Calculated properties

RbNa₂P [#59], at the lattice parameters of CsNa₂P by PBEsol+D3(BJ) (remark: without LO-TO splitting) => highest optical phonon frequency at Γ 244 1/cm
BaSrBi₂O₂Te₃ [#8], at the lattice parameters of BaSrBi₂O₂Se₃ by DFT-PBEsol (remark: without LO-TO splitting) => highest optical phonon frequency at Γ 495 1/cm
ScZrRuPt [#216] by DFT (LDA) (remark: without LO-TO splitting) => highest optical phonon frequency at Γ 250 1/cm
Sr₃TaVO₈ [#160] by HISS (remark: without LO-TO splitting) => highest optical phonon frequency at Γ 966 1/cm
Sc₂MnRu₂Sn [#164] by DFT-HSE06 (remark: without LO-TO splitting) => highest optical phonon frequency at Γ 272 1/cm
LaAg₃Zn₂ [#191] by DFT-HSE06 (remark: without LO-TO splitting) => highest optical phonon frequency at Γ 190 1/cm
NaMgTlF₄ [#107] by SevenNet-l3i5 (machine-learned potential) (remark: without LO-TO splitting) => highest optical phonon frequency at Γ 478 1/cm
Ir₂Ni₄In₂BC [#139] by DFT-PBEsol (remark: without LO-TO splitting) => highest optical phonon frequency at Γ 860 1/cm
Zn₂PN₃ [#36], under uniaxial strain of +1% in the [100] direction by DFT-r2SCAN (remark: without LO-TO splitting) => highest optical phonon frequency at Γ 984 1/cm
YPdCd₄ [#216] by DFT-PBEsol (remark: without LO-TO splitting) => highest optical phonon frequency at Γ 247 1/cm
Au₂PdCuIn₂ [#5] by DFT-PBEsol (remark: without LO-TO splitting) => highest optical phonon frequency at Γ 243 1/cm
Cu₃TiS₂Te₂ [#35] by DFT-PBEsol (remark: without LO-TO splitting) => highest optical phonon frequency at Γ 420 1/cm
BaSr₂NiO₄ [#15] by DFT-HSE06 (remark: without LO-TO splitting) => highest optical phonon frequency at Γ 625 1/cm
Sc2YGaN4 [R3m], on the lattice of Sc2InGaN4 by DFT-PBEsol (remark: without LO-TO splitting) => highest optical phonon frequency at Γ 657 1/cm
AuAgCl₆ [#148], ε_biax = -0.5% in the (0001) plane by DFT-HSE06 (remark: without LO-TO splitting) => highest optical phonon frequency at Γ 329 1/cm
Rb2PdHg2Cl8 [C2/m] by DFT-r2SCAN (remark: without LO-TO splitting) => highest optical phonon frequency at Γ 342 1/cm